Task: estimate the GGA-PBEsol result for trigonal RbLiTeF6 in P312, trigonal.
Answer: cell volume per atom 18 Å3/atom

Q: What does MS2 give for trigonal SrBaPCl in P3m1, trigonal?
A: The E_f is -1.8 eV per atom.

Task: estimate the HSE06 hybrid DFT result for cubic CuNiH3 in Pm-3m, cubic.
Answer: calculated band gap 0.0 eV

Task: estimate the r2SCAN+D3(BJ) result for tetragonal Na2ScGaS4 in I-4, tetragonal.
Answer: electron effective mass m* 0.92 m_0

Task: estimate the PBEsol+SOC result for TaIr in P4/mmm (+1% uniaxial strain along [100]).
Answer: calculated band gap 0.0 eV

Task: estimate the r2SCAN+rVV10 result for orthorhombic ordered LaCo2BSi0.5Ge0.5 in Amm2, orthorhombic.
Answer: electronic DOS in a window of about ±0.4 eV centered on the Fermi energy 0.529 states/eV per atom

Q: What does PET-MAD-S 1.6 (machine-learned potential) give for tetragonal LaSiAl3 in I4mm, tetragonal?
A: The lowest zone-centre optic mode frequency (negative when imaginary) is 113.8 cm-1.

Q: What does PET-MAD-S 1.6 (machine-learned potential) give for orthorhombic BaMgS2 in Pmmn, orthorhombic?
A: The E_f is -2.1 eV per atom.